Within r2SCAN, orthorhombic PdNi$_3$B$_2$ [Fmm2] is found to have a density of states N(E) averaged over approximately E$_F$ ± 0.2 eV of 0.549 states/eV per atom. A Ge substitutional on Ga (Ge$_{\mathrm{Ga}}$) (9-fold site) in trigonal Mg$_2$Ga [P31c] (1 in 18) was studied in LDA (remark: doubtful: it includes the strain energy of another functional's geometry), where its substitutional energy equals -0.05 eV. Within HSE06, monoclinic alumina (0 0 1) [P2$_1$/c] (5.0 Å film) is found to have an electron affinity χ of 2.51 eV. In experiments on Al2O3 (phase not stated), the electron affinity is 1.35 eV. Within r2SCAN+rVV10, monoclinic BaPdIn (0 0 1) [C2/m] (11.4 Å film) is found to have a calculated E$_{gap}$ of 0.00 eV.